Computed values

| crystal | symmetry | functional | result |
|---|---|---|---|
| LaAl2CmO6 | Imm2, #44 | r²SCAN | nearest neighbours (Al–O) 1.90 Å; nearest neighbours (Cm–O) 2.39 Å; nearest neighbours (La–O) 2.42 Å |
| Pd4Ag2Au3 | C2/m, #12 | r²SCAN | nearest neighbours (Pd–Au) 2.80 Å; nearest neighbours (Ag–Au) 2.84 Å |
| NbMnCo | Imma, #74 | r²SCAN | nearest neighbours (Mn–Mn) 2.39 Å; nearest neighbours (Mn–Co) 2.42 Å; nearest neighbours (Nb–Co) 2.81 Å |
| ZrTiCuIn | P4mm | r²SCAN | nearest neighbours (Ti–Cu) 2.63 Å; nearest neighbours (Zr–Cu) 2.85 Å; nearest neighbours (Ti–In) 2.99 Å |
| TlCdZnCl5 | C2/c, #15 | r2SCAN+rVV10 | nearest neighbours (Zn–Cl) 2.26 Å; nearest neighbours (Cd–Cl) 2.50 Å; nearest neighbours (Tl–Cl) 3.11 Å |
| Fe3NbV2(PO4)6 | R3 | r2SCAN+U | nearest neighbours (P–O) 1.50 Å; nearest neighbours (Nb–O) 1.91 Å; nearest neighbours (Fe–O) 1.92 Å; nearest neighbours (V–O) 2.14 Å |
| ordered Mg0.5Hg0.5F3 | R-3, #148 | r²SCAN | nearest neighbours (Mg–F) 1.99 Å; nearest neighbours (Hg–F) 2.08 Å |
| SrCePd2Sn4 | Amm2, #38 | r²SCAN | nearest neighbours (Pd–Sn) 2.58 Å; nearest neighbours (Ce–Pd) 3.46 Å; nearest neighbours (Sr–Sn) 3.49 Å |
| Cs2KMoF6 | Fm-3m, #225 | r2SCAN+U | nearest neighbours (Mo–F) 2.07 Å; nearest neighbours (K–F) 2.54 Å; nearest neighbours (Cs–F) 3.27 Å |
| HfFeGa | Amm2 | r²SCAN | nearest neighbours (Fe–Fe) 2.42 Å; nearest neighbours (Fe–Ga) 2.46 Å; nearest neighbours (Hf–Ga) 2.89 Å; nearest neighbours (Hf–Fe) 2.91 Å |
| Y2RhGa2 | C2/m | r²SCAN | nearest neighbours (Rh–Ga) 2.46 Å; nearest neighbours (Ga–Ga) 2.60 Å; nearest neighbours (Y–Ga) 2.99 Å |
| Nd2Re3Si5 | P4/mnc, #128 | r²SCAN | nearest neighbours (Re–Si) 2.46 Å; nearest neighbours (Nd–Si) 2.89 Å |
| ordered Rb2AuI0.5Cl0.5 | P2/m, #10 | r2SCAN+rVV10 | nearest neighbours (Rb–Cl) 3.37 Å; nearest neighbours (Rb–Au) 3.38 Å; nearest neighbours (Rb–I) 3.53 Å |
| Cu6OF11 | P1 | r²SCAN | nearest neighbours (Cu–O) 1.83 Å; nearest neighbours (Cu–F) 1.88 Å |
| Ti4C2ON | P2/m, #10 | r²SCAN | nearest neighbours (Ti–C) 2.09 Å; nearest neighbours (Ti–N) 2.15 Å; nearest neighbours (Ti–O) 2.20 Å |
| V2PdN | Pmmn, #59 | r²SCAN | nearest neighbours (V–N) 1.97 Å; nearest neighbours (V–Pd) 2.66 Å |